At the r2SCAN level, FeCoGe4 [Cmmm, no. 65] shows a Fe–Ge nearest-neighbor distance of 2.29 angstrom and a Co–Ge nearest-neighbor distance of 2.30 angstrom. According to r2SCAN, SrCu6Ga4 [P-6m2] has a Cu–Ga nearest-neighbor distance of 2.47 angstrom and a Sr–Ga nearest-neighbor distance of 3.15 angstrom. According to r2SCAN, Sc$_3$IrIn$_3$Si$_2$ [P-62m] has an In–Si nearest-neighbor distance of 2.65 angstrom, an Ir–In nearest-neighbor distance of 2.73 angstrom and a Sc–Ir nearest-neighbor distance of 2.82 angstrom. According to r2SCAN, Mn2Pd4Au3 [C2/m] has a Mn–Pd nearest-neighbor distance of 2.75 angstrom and a Pd–Au nearest-neighbor distance of 2.77 angstrom. At the r2SCAN+U level, Cs2LiCrO4 [Cc] shows a Cr–O nearest-neighbor distance of 1.69 angstrom, a Li–O nearest-neighbor distance of 1.92 angstrom and a Cs–O nearest-neighbor distance of 3.07 angstrom. According to r2SCAN, Li$_3$Pd$_2$Sb [I4$_1$/amd] has a d$_{NN}$(Li–Li) of 2.68 angstrom, a Li–Pd nearest-neighbor distance of 2.68 angstrom and a Pd–Sb nearest-neighbor distance of 2.68 angstrom. At the r2SCAN+rVV10 level, CsIn$_2$PuI$_6$ [P1] shows a Pu–I nearest-neighbor distance of 3.06 angstrom, an In–I nearest-neighbor distance of 3.28 angstrom and a Cs–I nearest-neighbor distance of 3.73 angstrom. According to r2SCAN+U, MnFe$_2$(PO$_4$)$_3$ [C2/c] has a P–O nearest-neighbor distance of 1.51 angstrom, a Fe–O nearest-neighbor distance of 1.90 angstrom and a Mn–O nearest-neighbor distance of 1.97 angstrom.